DFT results

crystal  symmetry  case  method  remark  result
Mg8AuAl2  Immm  (001) surface, 21.4 Å film  r2SCAN  -  work function 4.01 eV
SrFe2P4  I4/mmm  S substituting for P, 1 in 16  HSE12s  doubtful: the cell isn't fully relaxed  density of states within about 0.4 eV of the Fermi level 0.301 states/eV per atom
(112̄0) MgPbSSe surface  No. 187  4.0 Å thick film  SCAN  doubtful: it includes the strain energy of another functional's geometry  surface energy 0.21 J/m²
BiSO3F  P21/m  (110) surface, 7.6 Å film  r2SCAN  -  ionization potential 6.45 eV
(100) OsBiSe surface  No. 14  12.0 Å thick film  optPBE-vdW  doubtful  work function 4.57 eV
(100) Fr₂SnI₄ surface  No. 139  9.2 Å thick film  r²SCAN+rVV10  -  ionization potential 4.81 eV
Cd₂HgZnSe₄  No. 38  neutral V_Cd defect, 32-atom simulation cell, with respect to the elemental phases  MACE-MPA-0+D3(BJ) (machine-learned potential)  -  defect formation energy 1.90 eV
LaIr2Ge2  P4/nmm  (100) surface, 4.3 Å film  HSE06  -  density of states within about 0.2 eV of the Fermi level 0.312 states/eV per atom